Calculated properties

LDA gives Al₂CrMn₃B₄ in Cm (remark: doubtful: it includes the strain energy of another functional's geometry) an enthalpy of mixing ΔH_mix from the Cmmm end members Mn₂AlB₂ and Cr₂AlB₂ of -1.573 meV atom⁻¹.
HISS gives PbMg₂SiP₄ in I4̄ a mean atomic volume of 23.1 Å³ per atom.
PET-MAD-S 1.6+D3(BJ) (machine-learned potential) gives Fr2Li3I2Br3 in C2/m a Debye temperature from elastic constants of 136.0 K.
r²SCAN predicts that V₄S₃O₃ in C2 has a lowest zone-centre optic mode frequency (negative when imaginary) of -110.7 cm-1.
PET-OMat-S (machine-learned potential) gives Cu₄Si in I4̄2m a formation energy of 0.08 eV/atom.
PET-OMat-S (machine-learned potential) gives AgCu₃Br₄ in P4̄3m a bulk elastic modulus of 40 GPa.
MACE-MPA-0 (machine-learned potential) predicts that HgLaPO in P4/nmm has a mean atomic volume of 20.0 Å³ per atom.
r²SCAN gives MnCu₃ in R3̄m (remark: not the ground state) a crystal density of 8.222 g cm⁻³, a ⟨dNN⟩ of 2.511 angstrom, an a of 8.176 angstrom, a c of 2.570 angstrom and a ⟨d⟩ from the Mn site to its 8 NNs of 2.526 angstrom.